DFT results

AlGaPd6Ba2 (R-3, no. 148) | PET-OMat-S (machine-learned potential) | isotropic shear modulus μ (Hill approximation) 18.52 GPa | Hill-averaged Young's modulus 49.97 GPa | elastic modulus C11 100.7 GPa | elastic modulus C12 42.04 GPa | elastic modulus C13 33.50 GPa | elastic modulus C33 81.18 GPa
Al2CuO4 spinel, point defect S_O, 1 in 16 | r²SCAN | DOS within ~0.4 eV of E_F 0.338 states/eV per atom | spin polarisation near the Fermi level -57.14 % | net spin magnetic moment per cell 3.092 μB | maximum site-projected spin moment 0.641 μB